formula; symmetry; system; theory; remark; result
SrPt3Tl2; P6/mmm; -; PET-MAD-S 1.6 (machine-learned potential); -; compression modulus 104 GPa
ordered InP0.2Sb0.8; Imm2, no. 44; -; DFT (PBEsol); -; formation enthalpy -0.1 eV/atom
Rh5Ag2; I4/mmm, no. 139; +1% uniaxial strain along [001]; r2SCAN meta-GGA; without LO-TO splitting; highest optical phonon frequency at Γ 229 1/cm
ZrTa2Nb2; C2/m; -; DFT (PBEsol); -; compression modulus 164 GPa